Computed values

Q: What does r2SCAN give for IrMoRh$_2$ (#40)?
A: The electric field gradient V$_{zz}$ at Mo is 2.76 ×10²¹ V/m², the EFG asymmetry parameter η at the Mo site is 0.82, the Mo quadrupolar coupling constant C$_Q$ (absolute value) is 1.47 MHz and the frequency of the uppermost Mo NQR line is 0.399 MHz.

Q: What does r2SCAN give for Cs3Ag2ZnF9 (P4/mmm)?
A: The electric field gradient V$_{zz}$ at Ag is -4.97 ×10²¹ V/m², the EFG asymmetry parameter η at the Ag site is 0.00, the electric field gradient V$_{zz}$ at Zn is -4.35 ×10²¹ V/m², the EFG asymmetry parameter η at the Zn site is 0.00, the Zn quadrupolar coupling constant C$_Q$ (absolute value) is 12.8 MHz and the frequency of the uppermost Zn NQR line is 3.85 MHz.